DFT results

rev-vdW-DF2 predicts that SiH4(ads) on Ru(0001) with an initial acetylacetonate coverage of 2.5 per nm² (1.59 nm² cell, acac: acetylacetonate) (remark: an adsorbed state may be short-lived; only a state on top of the layer, and a chemisorbed one may have been missed; it may split as it lands) has a net Bader charge on the adsorbate of 0.01 e, a work function change on adsorption of 0.09 eV and a highest harmonic wavenumber of the adsorbate of 2193 cm-1.